Computed values

At the r2SCAN+rVV10 level, the etch step SF4(g) → F (on 2 Sr) + F (on 3 Sr and 1 Ti) + SF2 (on 2 O and 2 Sr), with the surface's Ti-O, Sr-O and Sr-O parted (SF4 breaking its S-F bond) on pristine SrO-terminated (001) facet of SrTiO<sub>3</sub> in its tetragonal phase (A = 1.21 nm² per surface cell) (remark: the saddle covers only a later part of the step) shows a F-S separation at the saddle point (bond broken in the reaction) of 2.04 Å and a lower bound on the barrier's imaginary frequency along the reaction coordinate at the transition state of 139 cm⁻¹.